Simulation summary

1. orthorhombic KCuZrF$_{7}$ (Cmcm): DFT (r2SCAN) gap slope with pressure -37.9 meV/GPa, computed gap slope with log volume 2.09 eV, computed least direct gap slope with log volume 2.07 eV, log moment slope with log volume 0.18, hydrostatic bulk modulus 55.1 GPa
2. antifluorite Rb2Te (Fm-3m): r²SCAN+rVV10 gap slope with pressure 120 meV/GPa, computed gap slope with log volume -1.62 eV, computed least direct gap slope with log volume -2.61 eV, hydrostatic bulk modulus 13.5 GPa
3. triclinic K$_{2}$MgCr$_{2}$O$_{8}$·2H$_{2}$O (P-1): DFT (r2SCAN) gap slope with pressure 12.0 meV/GPa, computed gap slope with log volume -0.48 eV, computed least direct gap slope with log volume -0.42 eV, hydrostatic bulk modulus 39.8 GPa
4. monoclinic Mg$_{2}$ZnS$_{3}$ (Cc): DFT (r2SCAN) gap slope with pressure 76.2 meV/GPa, computed gap slope with log volume -4.99 eV, computed least direct gap slope with log volume -4.99 eV, hydrostatic bulk modulus 65.4 GPa
5. tetragonal PbZrO$_{3}$ (lead zirconate) (I4/mcm): DFT (r2SCAN) gap slope with pressure -7.7 meV/GPa, computed gap slope with log volume 1.26 eV, computed least direct gap slope with log volume 0.59 eV, hydrostatic bulk modulus 163 GPa [experiment: PbZrO3 (Pbam): bulk modulus 102 GPa]
6. Na7O2I3 (I4/mmm): DFT (r2SCAN) gap slope with pressure 140 meV/GPa, computed gap slope with log volume -3.72 eV, computed least direct gap slope with log volume -3.72 eV, hydrostatic bulk modulus 26.6 GPa
7. monoclinic NaVO$_{2}$(IO$_{3}$)$_{2}$·H$_{2}$O (P2$_{1}$): r²SCAN+rVV10 gap slope with pressure -52.3 meV/GPa, computed gap slope with log volume 1.69 eV, computed least direct gap slope with log volume 1.20 eV, hydrostatic bulk modulus 32.3 GPa
8. monoclinic As$_{2}$O$_{2}$Cl$_{6}$ (P2$_{1}$/c): r²SCAN+rVV10 gap slope with pressure -0.6 meV/GPa, computed gap slope with log volume 0.01 eV, computed least direct gap slope with log volume 0.59 eV, hydrostatic bulk modulus 11.3 GPa
9. BaWO3(SeO3) (P21/c): DFT (r2SCAN) gap slope with pressure -16.5 meV/GPa, computed gap slope with log volume 0.95 eV, computed least direct gap slope with log volume -0.08 eV, hydrostatic bulk modulus 57.6 GPa
10. monoclinic SrFe$_{3}$(P$_{2}$O$_{7}$)$_{2}$ (P2$_{1}$/c): r²SCAN+U gap slope with pressure -13.6 meV/GPa, computed gap slope with log volume 1.29 eV, computed least direct gap slope with log volume 1.40 eV, log moment slope with log volume 0.01, hydrostatic bulk modulus 94.5 GPa
11. monoclinic WP$_{3}$O$_{9}$ (Cc): r²SCAN+U gap slope with pressure 3.4 meV/GPa, computed gap slope with log volume -0.17 eV, computed least direct gap slope with log volume 0.87 eV, log moment slope with log volume 0.00, hydrostatic bulk modulus 49.4 GPa
12. orthorhombic TiVO$_{4}$ (Pmn2$_{1}$): r²SCAN+U gap slope with pressure -26.0 meV/GPa, computed gap slope with log volume 4.35 eV, computed least direct gap slope with log volume 2.78 eV, log moment slope with log volume 0.46, hydrostatic bulk modulus 167 GPa